First-principles data

Task: estimate the PBEsol (partly with r²SCAN force constants) + T-matrix and Boltzmann transport result for the point defect Cl_O in rutile SnO2 (+1 charge state, 1 × 10²⁰ defects per cm³, excluding scattering by free carriers, isotropic average) (remark: the same calculation in r2SCAN missed its lab check on dopants that give free carriers; the defect's scattering is probably a little low).
Answer: relative decrease in lattice thermal conductivity κL at room temperature 19 % and extra thermal resistivity at room temperature 6.0 m K/kW

Q: What does HSE06 (partly with r²SCAN force constants) + T-matrix and Boltzmann transport give for a vacancy on O's site in rutile GeO2 (P42/mnm) (neutral, 1e20 defects/cm³, averaged over directions) (remark: the same calculation in r2SCAN missed its lab check; a lower structure may have been missed; this charge state may not be the stable one)?
A: The relative decrease in lattice thermal conductivity κL at room temperature is 29 % and the extra thermal resistivity at room temperature is 7.9 m K/kW.

Q: What does PBEsol (partly with r²SCAN force constants) + T-matrix and Boltzmann transport give for the point defect Mg_i in monoclinic HfO2 (+2 charge state, 1 × 10²⁰ defects per cm³, excluding scattering by free carriers, isotropic average) (remark: the same calculation in r2SCAN missed its lab check on dopants that give free carriers; the defect's scattering is probably a little low; the host's anharmonic force constants fit less well than usual)?
A: The relative decrease in lattice thermal conductivity κL at room temperature is 19 % and the extra thermal resistivity at room temperature is 18 m K/kW.

Q: What does r²SCAN + T-matrix and Boltzmann transport give for the point defect Sb_Zn in ZnInGaO4 (zinc indium gallium oxide) (R3m) (ordered model, q = +2, 1 unpaired electron(s), no phonon–free-carrier scattering, 1×10²⁰ cm⁻³ defects, direction-averaged) (remark: this method missed its lab check on dopants that give free carriers; the defect's scattering is probably a little low; leaves out scattering by the defect's spin or reorientation; the real, disordered material conducts heat much less well; probably a little high, from the phonon mesh)?
A: The relative decrease in lattice thermal conductivity κL at room temperature is 48 % and the extra thermal resistivity at room temperature is 38 m K/kW.

Q: What does PBEsol (partly with r²SCAN force constants) + T-matrix and Boltzmann transport give for the point defect W_Si in β-SiC (charge state 0, 2 unpaired spins, defect concentration 1e20 cm⁻³) (remark: the same calculation in r2SCAN missed its lab check; leaves out scattering by the defect's spin or reorientation; from a small supercell, whose images affect the defect strongly; the force constants are rough; sensitive to a small gap between the defect's levels)?
A: The relative decrease in lattice thermal conductivity κL at room temperature is 66 % and the extra thermal resistivity at room temperature is 4.1 m K/kW.

Q: What does PBEsol (partly with r²SCAN force constants) + T-matrix and Boltzmann transport give for H on P's site in zinc-blende BP (F-43m) (charge +2, H relaxed off the site, no free-carrier scattering, 1e20 defects/cm³) (remark: the same calculation in r2SCAN missed its lab check on dopants that give free carriers; from a small supercell, whose images affect the defect strongly)?
A: The relative decrease in lattice thermal conductivity κL at room temperature is 74 % and the extra thermal resistivity at room temperature is 5.8 m K/kW.

Task: estimate the HSE06 (partly with r²SCAN force constants) + T-matrix and Boltzmann transport result for Ta on Al's site in zinc-blende AlP (F-43m) (charge +2, no free-carrier scattering, 1e20 defects/cm³) (remark: the same calculation in r2SCAN missed its lab check on dopants that give free carriers; the defect's scattering is probably a little low; from a small supercell, whose images affect the defect strongly).
Answer: relative decrease in lattice thermal conductivity κL at room temperature 70 % and extra thermal resistivity at room temperature 22 m K/kW

Q: What does PBEsol (partly with r²SCAN force constants) + T-matrix and Boltzmann transport give for the point defect Sb_Ga in GaN (gallium nitride) (charge state +1, 1 unpaired electron, free-carrier scattering neglected, defect concentration 1×10²⁰ cm⁻³, directionally averaged) (remark: the same calculation in r2SCAN missed its lab check on dopants that give free carriers; the defect's scattering is probably a little low; leaves out scattering by the defect's spin or reorientation)?
A: The relative decrease in lattice thermal conductivity κL at room temperature is 65 % and the extra thermal resistivity at room temperature is 8.1 m K/kW.

Q: What does r²SCAN + T-matrix and Boltzmann transport give for the point defect Ag_Al in AlN (aluminum nitride) (defect conc. 1E20/cm3, q = +1, 3 unpaired e⁻, directional avg., excl. free-carrier scattering) (remark: this method missed its lab check on dopants that give free carriers; the defect's scattering is probably a little low; leaves out scattering by the defect's spin or reorientation)?
A: The relative decrease in lattice thermal conductivity κL at room temperature is 65 % and the extra thermal resistivity at room temperature is 5.3 m K/kW.

Q: What does PBEsol (partly with r²SCAN force constants) + T-matrix and Boltzmann transport give for the point defect N_O in ZnO (zinc oxide) (defect conc. 1E20/cm³, zero charge, 1 unpaired e⁻, directional avg.) (remark: the same calculation in r2SCAN missed its lab check; leaves out scattering by the defect's spin or reorientation; the change in the bonds probably reaches beyond the atoms calculated; sensitive to a small gap between the defect's levels)?
A: The relative decrease in lattice thermal conductivity κL at room temperature is 11 % and the extra thermal resistivity at room temperature is 2.5 m K/kW.

Task: estimate the PBEsol (partly with r²SCAN force constants) + T-matrix and Boltzmann transport result for the point defect Bi_As in InAs (indium arsenide) (charge state 0, 1×10²⁰ defects per cm³) (remark: the same calculation in r2SCAN missed its lab check; the host's gap nearly or wholly closes in this functional).
Answer: relative decrease in lattice thermal conductivity κL at room temperature 42 % and extra thermal resistivity at room temperature 35 m K/kW

Task: estimate the PBEsol (partly with r²SCAN force constants) + T-matrix and Boltzmann transport result for interstitial N in alpha-Al2O3 (R-3c) (charge +3, no free-carrier scattering, 1e20 defects/cm³, averaged over directions) (remark: the same calculation in r2SCAN missed its lab check on dopants that give free carriers; the defect's scattering is probably a little low).
Answer: relative decrease in lattice thermal conductivity κL at room temperature 27 % and extra thermal resistivity at room temperature 10 m K/kW

Task: estimate the PBEsol (partly with r²SCAN force constants) + T-matrix and Boltzmann transport result for the point defect Co_Si in zinc-blende Ge0.5Si0.5 (ordered host, 1×10²⁰ defects per cm³ in charge state 0, spin 2S = 1) (remark: the same calculation in r2SCAN missed its lab check; leaves out scattering by the defect's spin or reorientation; rough, as its electronic state depends on the k-points; the real, disordered material conducts heat much less well).
Answer: relative decrease in lattice thermal conductivity κL at room temperature 72 % and extra thermal resistivity at room temperature 23 m K/kW

Q: What does HSE06 (partly with r²SCAN force constants) + T-matrix and Boltzmann transport give for K on In's site in zinc-blende InP (F-43m) (charge -2, K relaxed off the site, no free-carrier scattering, 1e20 defects/cm³) (remark: the same calculation in r2SCAN missed its lab check on dopants that give free carriers; the defect's scattering is probably a little low)?
A: The relative decrease in lattice thermal conductivity κL at room temperature is 75 % and the extra thermal resistivity at room temperature is 41 m K/kW.

Task: estimate the HSE06 (partly with r²SCAN force constants) + T-matrix and Boltzmann transport result for the point defect B_Se in ZnSe (zinc selenide) (defect conc. 1E20/cm3, q = -1, 2 unpaired e⁻, excl. free-carrier scattering) (remark: the same calculation in r2SCAN missed its lab check on dopants that give free carriers; the defect's scattering is probably a little low; leaves out scattering by the defect's spin or reorientation; from a small supercell, whose images affect the defect strongly).
Answer: relative decrease in lattice thermal conductivity κL at room temperature 23 % and extra thermal resistivity at room temperature 17 m K/kW

Task: estimate the HSE06 (partly with r²SCAN force constants) + T-matrix and Boltzmann transport result for the point defect W_Ga in alpha-Ga2O3 (R-3c) (+3 charge state, 1 × 10²⁰ defects per cm³, excluding scattering by free carriers, isotropic average) (remark: the same calculation in r2SCAN missed its lab check on dopants that give free carriers; the defect's scattering is probably a little low).
Answer: relative decrease in lattice thermal conductivity κL at room temperature 23 % and extra thermal resistivity at room temperature 21 m K/kW